Compound	Space group	System	Theory	Remark	Result
α-alumina	No. 167	Ag incorporated on the Al sublattice (Ag_Al), net spin 1 μB at charge +1 and 2 μB at charge 0	HISS	from an extrapolated curve; such barriers missed their lab check, and real ones can be far lower	classical hole-capture energy barrier from the crossing of the configuration-coordinate curves, initial charge 0 0.08 eV
diamond-cubic germanium	-	In–vacancy pair (In_Ge–V_Ge), at the measured lattice, charge -2, spin 1/2, about C2h symmetry, nucleus: Ge with 4 Ge at 2.45 to 2.49 Å, 4.61 Å from the atom with the most spin, mean of 2 alike	HSE	probably depends on the cell's size; sensitive to the k-mesh; the isotropic part lacks core polarization	isotropic ⁷³Ge hyperfine constant 2.34 MHz; ⁷³Ge axial hyperfine parameter b (defined by A∥ = a + 2b) 0.18 MHz
a-In–Ga–Zn–O with cation ratio In:Ga:Zn = 3:2:1	-	O atom (bonded to 2 Ga and 1 Zn; 3.32 Å from the defect) at interstitial H (charge +1; as a hydroxyl; nearest metals Ga at 2.4 Å, Ga at 2.6 Å, Ga at 2.6 Å, In at 2.6 Å and In at 2.9 Å)	r²SCAN	not checked against measurements; a learned potential made the glass; without the cell's charged background, about 0.2 eV higher per unit of positive charge; with the core hole its sign may differ	initial-state contribution to the O 1s binding energy shift from the average over O atoms in the defect-free film 0.63 eV; initial-state contribution to the O 1s binding energy shift, referenced to the same atom with no defect present 0.08 eV
gas-phase dissociative electron attachment e⁻ + HfCp(NMe2) → HfCp + NMe2⁻	-	-	CCSD(T)//ωB97X-D3(BJ)	not checked against measurements; spin-contaminated	thermochemical onset at 0 K 3.31 eV
Ge vacancy near the SiO2/Si0.5Ge0.5(001) interface (Si0.5Ge0.5 strained to Si)	-	2.0 Å into the Si0.5Ge0.5 from interface 2, at a site bonded to 1 Ge + 3 Si	r²SCAN	one site in one model; one charge is only metastable; the defect moves or rebonds away from this site; a nearby site is lower; a lower state of another sort isn't counted; includes a wider rearrangement of the stack; its rebonding leaves an atom further out short of a bond; not converged with the cell's size; the same calculation in HSE06 missed its lab check	(-2/-3) charge transition level above the VBM of Si0.5Ge0.5 0.46 eV
α-cristobalite SiO2(101) with 4.9 single silanols per nm²	-	band of the bend of OH bonded to Hf and Si (one mode per cell) at the reacting site after the step Hf-O-H* + Hf(NMe2)4 → Hf-O-Hf(NMe2)3* + HNMe2 (earlier: HfCl4 binds at O-H and loses Cl as HCl, then H2O replaces the grafted group's Cl with OH, releasing HCl (three times)), 1.6 nm² cell	rev-vdW-DF2	such values missed their lab check in r2SCAN+rVV10; the product may have lower forms	harmonic vibrational frequency 975 cm-1
tetragonal rutile tin dioxide	-	Ga incorporated on the Sn sublattice neighboring Ga incorporated on the Sn sublattice (Ga_Sn–Ga_Sn), charge -1, spin 1/2, about Cs symmetry, nucleus: Sn with 6 O at 2.05 to 2.09 Å, 3.76 Å from the atom with the most spin	DD-PBE0 on HSE06 geometries	-	spin-up minus spin-down electron count in the atom's Voronoi cell 0.000 electrons
a-In–Ga–Zn–O with cation ratio In:Ga:Zn = 1:3:2	-	O atom (neighbours Ga at 1.81 Å (which has 4 O), Ga at 1.82 Å (4 O); 3.42 Å from the defect) at an O vacancy with one H 2.1 Å away (charge -1; as H on metal; the missing O was bonded to 1 In, 1 Ga and 1 Zn; the metals nearest to the vacant site are Zn at 1.5 Å, Ga at 1.6 Å, In at 2.4 Å, Ga at 3.1 Å and Zn at 3.3 Å)	r²SCAN ΔSCF	not checked against measurements; a learned potential made the glass; the structure isn't a minimum in HSE06; metals trap two of the electrons, and in HSE06 such forms are almost never as stable as charge +1; without the cell's charged background, about 0.2 eV higher per unit of positive charge	ΔEB(O 1s) with respect to the pristine-film O average -0.66 eV
one Br atom on free-standing graphene with a divacancy rebuilt as three pentagons and three heptagons	-	-	transition-state theory on r²SCAN+rVV10	not checked against measurements; bonds of the sheet break open; the atom probably desorbs more easily than it passes; rough, by a factor of ten or more; no tunnelling	decimal logarithm of the 25 °C crossing rate in s⁻¹ over the through-sheet barrier from the as-landed state -135.3; lg A for crossing the sheet from the landing state, 25 °C, A in s⁻¹ 11.2; decimal logarithm of the 400 °C crossing rate in s⁻¹ over the through-sheet barrier from the as-landed state -53.6; lg A for crossing the sheet from the landing state, 400 °C, A in s⁻¹ 11.3
t-HfO2:Ba (P42/nmc) with 6.25% Ba on the cation sublattice and 3.12% charge-compensating V_O on the O sublattice	-	clamped to the polar phase's (111) plane at 0% biaxial strain, in its own lowest orientation, one quasi-random Hf30Ba2O62 cell	r²SCAN+rVV10	the tetragonal cell is distorted, and is tetragonal only on average	mass density 10.128 g/cm3; effective polar vibrational mode frequency 251 cm-1
monoclinic hafnium oxide	-	In incorporated on the Hf sublattice neighboring Cu in an interstitial position (In_Hf–Cu_i), charge +1, spin 1/2, about C1 symmetry, nucleus: Hf with 7 O at 2.05 to 2.22 Å and 1 Cu at 2.58 Å, 2.58 Å from the atom with the most spin	HSE	hardly checked against measurements for such a metal; the isotropic part lacks core polarization	¹⁷⁷Hf HFC principal value Aii (lowest in magnitude) -4.71 MHz; intermediate-magnitude principal value of the ¹⁷⁷Hf hyperfine tensor -5.06 MHz; largest-magnitude principal value of the ¹⁷⁷Hf hyperfine tensor -5.76 MHz
a-HfO2/a-SiO2 between TiN(001) electrodes with 1.7 extra O atoms per nm²	-	Ti atom (bonded to 1 O at 2.02 Å and 4 N at 2.04 to 2.17 Å; 2.2 Å from the defect's centre; in the electrode's outer plane against the amorphous HfO2) at an N vacancy (in the electrode's outer plane against the amorphous HfO2) in a stack	r²SCAN	one small model of the interface; the stack has a lower, rebuilt form	net atomic charge of Ti from Bader analysis of the ground state 1.75 e
elementary step N2H4* → 2 NH2* on an Ru(10-15) slab with 1.8 EtCp/nm² precoverage	-	1.69 nm² cell	optB88-vdW//rev-vdW-DF2	the same calculation in rev-vdW-DF2 missed its lab check on clean surfaces' barriers	Ea from the adsorbed reactant 0.23 eV; Ea,rev (from separately adsorbed products) 2.84 eV
orthorhombic lead zirconate	-	Cr incorporated on the Pb sublattice (Cr_Pb), on the 4g site with 4 O neighbours at a mean 2.50 Å	r²SCAN	-	local magnetic moment on the Cr atom in charge state +1, within its PAW sphere 2.63 Bohr magnetons; local magnetic moment on the Cr atom in charge state 0, within its PAW sphere 3.21 Bohr magnetons; local magnetic moment on the Cr atom in charge state -2, within its PAW sphere 3.12 Bohr magnetons
a single Nb adatom on Pt(111)	-	-	transition-state theory on r²SCAN+rVV10	this method missed its lab check on barriers; the program warned about an electronic state	hopping rate per path in the easiest direction at 25 °C 1.3e+08 s⁻¹; hopping rate per path in the easiest direction at 100 °C 1e+09 s⁻¹; hopping rate per path in the easiest direction at 250 °C 1.1e+10 s⁻¹; hopping rate per path in the easiest direction at 400 °C 4.2e+10 s⁻¹
surface reaction Si3H8* → SiH3SiHSiH3* + H* over NiSi(111) (Ni/Si termination) at an iPr-dad coverage of 0.6 per nm²	-	1.54 nm² cell, iPr-dad: 1,4-diisopropyl-1,4-diazabutadiene	harmonic transition-state theory on r²SCAN+rVV10//rev-vdW-DF2	the same calculation in rev-vdW-DF2 missed its lab check on clean surfaces' barriers; an adsorbed state may be short-lived; getting through the layer probably has a higher barrier; no saddle, as the path falls straight to the products	log10 of the forward rate coefficient in s⁻¹ at 200 °C 13.0; log10 of the forward rate coefficient in s⁻¹ at 300 °C 13.1; log10 of the forward rate coefficient in s⁻¹ at 400 °C 13.1
amorphous InGaZnO4	-	In atom (with a share of the trapped electrons; neighbours O at 2.07, 2.20, 2.24 and 2.31 Å; H at 2.30 Å; nearest metal In at 2.80 Å; 1.95 Å from the defect) at an O vacancy with one H 2.3 Å away (charge -1; as H on metal; the missing O was bonded to 3 In and 1 Ga; the metals nearest to the vacant site are In at 1.9 Å, In at 1.9 Å, Ga at 2.1 Å, In at 2.6 Å and Ga at 3.6 Å)	LAK ΔSCF on r²SCAN geometries	not checked against measurements; a learned potential made the glass; it may ionize in a larger cell; metals trap two of the electrons, and in HSE06 such forms are almost never as stable as charge +1; without the cell's charged background, about 0.2 eV higher per unit of positive charge	ΔEB(In 3d) with respect to the pristine-film In average -0.21 eV
H-covered Si0.25Ge0.75(001)-2×1, strained to the lattice of Si (−3.0%)	-	reaction H* + H* → H2(g) (recombinative desorption) at neighbouring atoms of two dimers in one row (Si-H and Si-H), 2.36 nm² cell	HSE06-D3(BJ)//r²SCAN+rVV10	r2SCAN+rVV10 missed its lab check on barriers; one random arrangement of the alloy	Ea 2.35 eV; E(TS) − E(adsorbed products) 0.04 eV; effective barrier with desorption included (largest climb from any state to a later one along the reaction path) 2.40 eV
polar orthorhombic (Pca21) HfO2 with Ti on 12.5% of the cation sites	-	(001) film at 0% biaxial strain, one quasi-random Hf28Ti4O64 cell, uniform polarization reversal with the polar and spacer layers swapping roles	r²SCAN	the same calculation in r2SCAN+rVV10 missed its lab check; real films switch at far lower fields	ideal coercive field from the steepest point of the switching energy profile, forward 20.7 MV/cm; intrinsic coercive field from the maximum slope of the switching path, backward 20.8 MV/cm
SnSSe(S-Sn-Se)/PtSe2 on sliding AbC AcB → AbC BaC, SnSSe on top and its atoms listed from the bottom	-	sites lettered from the bottom, anions in capitals, strained to a common lattice	optB86b-vdW	not checked against measurements	a 3.729 angstrom
reaction AlH3(N(CH3)3)* → AlH2(N(CH3)3)* + H* on Al/Cu-terminated θ-CuAl2(101)	-	-	rev-vdW-DF2	this method missed its lab check; the path may not begin at the reactant's pose; it probably has a faster way to split	saddle-point energy with respect to the gaseous reactant -0.97 eV
cubic boron nitride	-	Cr incorporated on the B sublattice (Cr_B), net spin 3 μB at charge 0 and 4 μB at charge -1	HISS	-	mass-weighted displacement ΔQ between charge states 0 and -1 0.96 amu^½ Å; maximum displacement of any atom between the q = 0 and q = -1 geometries 0.10 angstrom
bulk BAs (F-43m) in which Be substitutes for 6.25% of the B (N_Be = 2.3×10²¹ cm⁻³)	-	periodic array of neutral dopants, at the undoped r2SCAN lattice, no spin-orbit coupling	r²SCAN	not checked against measurements	energy of the VBM above the Fermi level for the undoped host at the same hole concentration, assuming rigid bands 0.596 eV; rigid-band density of states at the Fermi level of the undoped host at the same hole concentration 6.4e+21 per eV per cm³
a-In–Ga–Zn–O with cation ratio In:Ga:Zn = 2:1:3	-	O atom (bonded to 1 In and 2 Zn; 3.71 Å from the defect) at interstitial H (charge -1; as H on metal; nearest metals Ga at 1.6 Å, In at 2.1 Å, In at 2.9 Å, Zn at 3.4 Å and Ga at 3.7 Å)	LAK on r²SCAN geometries	such values missed their lab check; a learned potential made the glass; usually not the lowest form at this charge; includes a lasting rearrangement of the glass	¹⁷O C_Q 5.13 MHz
bare TiSi2 (001) substrate (C54 phase)	-	surface Ti atom (bonded to 8 Si, and to Al of the adsorbate; level with the adsorbate-free surface's top heavy atom) beside reacted AlHMe2 (split into C2H6Al (on Si and Ti) and H (on Si and Ti)), coverage 0.64 per nm²	r²SCAN on r²SCAN+rVV10 geometries	the thin slab distorts; the surface is metastable, as it has a lower form; other products may be lower	Bader atomic charge q(Ti) in the electronic ground state 1.27 e; atoms-in-molecules (AIM) charge on Ti with the core vacancy present and its charge counted 0.87 e
β-Si3N4(0001) slab terminated by 6.0 OH and 6.0 NH per square nanometer of surface	-	surface O atom (bonded to Si, and to Zr of the adsorbate; accepting 2 H bonds from N; level with the adsorbate-free surface's top heavy atom) beside reacted Zr(NMe2)4 (turned into C8H25N4Zr (with H from the slab, on O)), coverage 0.67 per nm²	HSE06 ΔSCF on r²SCAN+rVV10 geometries	its lab check passed, but had no case like this; the surface is metastable, as it has a lower form; other products may be lower	O 1s BE (vs. E_vac of the adsorbate-free surface, one-point calibration to experiment) 535.87 eV
the reaction cyclo[C(O)CHCHCHCHCH]* → cyclo[CCHCHCHCHCH]* + O* on Rh(100)	-	-	optB88-vdW//rev-vdW-DF2	not checked against measurements	reaction energy at infinite separation of the adsorbed species 0.66 eV
non-crystalline In-Ga oxide of metal composition In:Ga = 1:1	-	Ga atom (bonded to 4 O; 2.95 Å from the defect) at an O vacancy holding two H (charge 0; as two H on metals; the missing O was bonded to 2 In and 1 Ga; nearest metals Ga at 1.7 Å, In at 2.2 Å, In at 2.2 Å, In at 3.6 Å and Ga at 3.7 Å)	HSE06 on r²SCAN geometries	such values missed their lab check; a learned potential made the glass	⁷¹Ga quadrupole coupling constant (C_Q) 20.6 MHz
hexagonal lanthanum oxide	No. 164	Fe incorporated on the La sublattice (Fe_La), charge +2, spin 7/2, about Cs symmetry, nucleus: O with 5 La at 2.64 to 2.78 Å and 3 O at 2.66 to 3.02 Å, 3.28 Å from the atom with the most spin, mean of 2 alike	DD-PBE0 on HSE06 geometries	-	¹⁷O isotropic hyperfine coupling constant -6.30 MHz; ¹⁷O anisotropic HFCC A_aniso (A∥ = A_iso + 2A_aniso) -17.1 MHz; eQV_zz/h at the ¹⁷O nucleus -14.4 MHz; spin-up minus spin-down electron count in the atom's Voronoi cell 0.812 electrons
4H-silicon carbide	-	N incorporated on the C sublattice neighboring a vacancy on the C sublattice (N_C–V_C), on the hexagonal site of C and the quasi-cubic site of C, net spin 0 μB at charge +3 and 1 μB at charge +2, in a metastable form at charge +2	HSE	the pair isn't bound at some charges; from an extrapolated curve; such barriers missed their lab check, and real ones can be far lower	classical electron-capture energy barrier from the crossing of the configuration-coordinate curves, initial charge +3 1.26 eV
Sc-N bond-breaking step in wet etching of ScN (modeled by the Sc(OH)F(H2O)-NHSc(OH)2(H2O) cluster) by liquid water	-	3 further explicit waters, in pure water, hydrolysis	LC-ωPBE-D3(BJ)/SMD//B3LYP-D4	this method missed its lab check; the metal has fewer neighbors than in many solids, so may react far more easily than its film; the metal may hold too few waters; ωB97M-V's barriers on metals are below measured ones; forms with a further bridge, which can be much lower, were left out	Gibbs free energy barrier at 25 °C (largest rise from the reactants or any preceding minimum) 56.4 kJ/mol; log₁₀(k_TST/s⁻¹) per bond (pure H₂O, 25 °C) 2.9
single W adatom on the Mo(110) surface alloy with 25 at.% Cu in the outermost layer	-	-	RPBE	the same calculation in r2SCAN+rVV10 missed its lab check on metal adatoms; the added element's arrangement is assumed	Ead, free-atom reference (negative for exothermic adsorption) -5.958 eV